Simulation summary

* CaMg2VF8 in Cmmm: r2SCAN+U shifted to the HSE06 gap direct optical absorption onset E_onset at 1 μm⁻¹ 6.32 eV, calculated offset of the absorption onset above the band gap 2.43 eV, direct optical absorption onset E_onset at 10 μm⁻¹ 6.48 eV, 589 nm absorption coefficient due to k-conserving transitions 0.00 per μm, ideal solar conversion efficiency of a 0.5 micron thick PV cell without phonon-assisted absorption 0.0 %
* DyMoO4F in P2_1/c: r2SCAN shifted to the HSE06 gap (remark: 4f levels left out) direct optical absorption onset E_onset at 1 μm⁻¹ 5.39 eV, calculated offset of the absorption onset above the band gap 0.12 eV, direct optical absorption onset E_onset at 10 μm⁻¹ 5.45 eV, 589 nm absorption coefficient due to k-conserving transitions 0.00 per μm, ideal solar conversion efficiency of a 0.5 micron thick PV cell without phonon-assisted absorption 0.0 %